Formula & Symmetry & Theory & Remark & Energy of mixing from SrBi2O4 and BaBi2O4 in the C2/m structure [meV/atom] \\
\hline
BaBi$_{4}$O$_{8}$Sr & No. 8 & r2SCANh & doubtful: it includes the strain energy of another functional's geometry & 3.680 \\